Calculated properties

| Crystal | Space group | System | Method | Remark | Result |
|---|---|---|---|---|---|
| Ru(cyclo[CH2CHCHCHCHCH]) adsorbed on Ru(10-15) precovered with 11.8 O per nm² | - | 1.35 nm² cell | rev-vdW-DF2 | this method missed its lab check on clean surfaces; the layer rearranges into a higher form than its reference, and a lower one may exist; an adsorbate's ring lies on the surface, and has nearly left its metal; the search may have missed a lower arrangement of the layer; it binds differently on the clean surface | weakening of adsorption relative to the clean surface (positive if weaker) 1.55 eV |
| the reaction SiH3N(CH3)2* → N(CH3)2* + SiH3* on Si-terminated CoSi2(111) precovered with 3.6 N(CH3)2 per nm² | - | 1.12 nm² cell | harmonic transition-state theory on optB88-vdW//rev-vdW-DF2 | the same calculation in rev-vdW-DF2 missed its lab check on clean surfaces' barriers; the barrier may be too high, as the path starts above the reactants' lowest state; the layer rearranges into a higher form than its reference, and a lower one may exist; the path may rise further; a lower path may have been missed; only an estimate, as no saddle converged; may be too fast, as any rise to the separated fragments isn't counted | log10 k_fwd (s⁻¹) at 200 °C -6.7; log10 k_fwd (s⁻¹) at 300 °C -3.6; log10 k_fwd (s⁻¹) at 400 °C -1.4; common logarithm of the reaction probability per surface collision from the gas phase at 300 °C, layer blocking not included -15.1 |
| Ir | Fm-3m | cleavage on the (110) plane, cut between atomic planes 1.36 Å apart | r2SCAN meta-GGA | r2SCAN probably overstates the clean faces' magnetism | cleavage stress σ at an opening of 0.15 Å (unrelaxed) 25.1 GPa; cleavage stress σ at an opening of 0.3 Å (unrelaxed) 36.8 GPa; cleavage stress σ at an opening of 0.45 Å (unrelaxed) 40.6 GPa; cleavage stress σ at an opening of 0.52 Å (unrelaxed) 40.8 GPa; cleavage stress σ at an opening of 0.6 Å (unrelaxed) 40.5 GPa; cleavage stress σ at an opening of 0.8 Å (unrelaxed) 38.3 GPa |
| transition state of the gas-phase oxidative addition Rh(C2H4)2(acac) + SiH2Cl2 → RhH(SiHCl2)(C2H4)2(acac) | - | singlet path; acac: acetylacetonate | ωB97X-D3(BJ) | - | imaginary-mode wavenumber (magnitude) 69 cm⁻¹; total Hirshfeld charge of the reactant 1 fragment 0.09 e |
| vitreous Zr2Al2O7 | - | one H2 molecule | r2SCAN on r2SCAN+rVV10 geometries | not checked against measurements; a learned potential made the glass; for the intact gas, which may also react with the glass; in some cells one of the path's saddles is unconfirmed, so the barrier may be too low, or a lower path may be missing, or the gas reacts beyond the saddle, or the gas only turns or shifts at the saddle | gas permeation barrier, taken as the maximum insertion energy along the easiest path through the glass with respect to the free gas (median of 5 supercells) 2.35 eV; median of E_TS − E_min for diffusion over 5 cells (TS: highest point of the easiest path through the glass, min: lowest-energy site) 2.02 eV |
| (111) facet of In2O3 in the bixbyite structure, hydroxylated to 3.4 bridging OH per nm² | - | N atom (in C8H25HfN4; bonded to H, 2 C and Hf; donating an H bond to O) of reacted Hf(NMe2)4 (turned into C8H25HfN4 (with H from the slab, on In and O)), adsorbate coverage of 0.56 per nm² | PBEsol ΔSCF on r2SCAN+rVV10 geometries | not checked against measurements; other products may be lower | N 1s ΔBE (ref.: N bound to 2 C and 1 Hf in gaseous Hf[N(CH3)2]4) 0.48 eV |
| SiH(CH3)3* → Si(CH3)3* + H* on acac-precovered Mo(110) (2.3 acac/nm²) | - | 1.75 nm² cell, acac: acetylacetonate | rev-vdW-DF2 | the layer has a lower arrangement that the search missed | d(Si–H) at the transition state for the bond being cleaved 1.85 angstrom; abs(ν_imag) at the TS, rigid slab 478 cm⁻¹; Q_ads^TS (Bader, net) -0.26 e; ΔZPE‡ (forward) -0.04 eV |
| ZrB2 | P6/mmm, No. 191 | Ag_i migration | r2SCAN meta-GGA | - | magnetic moment of Ag in the lowest-energy state 0 Bohr magnetons; defect-induced volume change upon relaxation, lowest-energy state 28.7 Å³; minimum Ag-B distance in the ground state 2.09 angstrom; minimum Ag-Zr distance in the ground state 2.67 angstrom |
| Si–C bond breaking by HF2⁻ ions in aqueous solution for SiF3–C2H5, a cluster model of an unexposed or plasma-treated low-k dielectric film | - | explicit solvation by 3 further H2O, 1 mol dm⁻³ etchant, by an associative mechanism | ωB97M-V/C-PCM//B3LYP-D4 | this method missed its lab check | Gibbs free energy barrier at 25 °C (largest rise from the reactants or any preceding minimum) 116.9 kJ/mol; log10 k (Eyring, per bond, k in s⁻¹, 25 °C, 1 M etchant) -7.7 |
| HfN | Fm-3m | Ge on Hf's site | r2SCAN meta-GGA | - | Bader charge on Ge 1.08 e; μ(Ge) 0 Bohr magnetons; defect relaxation volume 2.5 Å³; shortest germanium-nitrogen distance 2.29 angstrom |
| a single Nb adatom at a close-packed step of V(110) | - | - | transition-state theory on RPBE with PBEsol's prefactor | the same calculation in r2SCAN+rVV10 missed its lab check on barriers | per-path rate constant for interlayer hopping down the step at 25 °C 5.3e-12 s⁻¹; per-path rate constant for interlayer hopping down the step at 100 °C 3e-07 s⁻¹; per-path rate constant for interlayer hopping down the step at 250 °C 0.079 s⁻¹; per-path rate constant for interlayer hopping down the step at 400 °C 80 s⁻¹ |
| near-interface dangling-bond defect on a Si atom bonded to three O atoms, in SiO2 on (001) silicon (model 2) | - | 2.6 Å into the amorphous SiO2 from interface 1, total charge 0, reaction: Si• + H2S → Si-SH + H | r2SCAN+rVV10 | one path at one site in one model; the bonds that change differ from those named; the released atom ends up bonded, not free; not checked against measurements | saddle-point energy relative to the neutral dangling bond and H2S at infinite separation 0.58 eV; E_FS − E(DB⁰) − E(H2S, gas) -0.60 eV |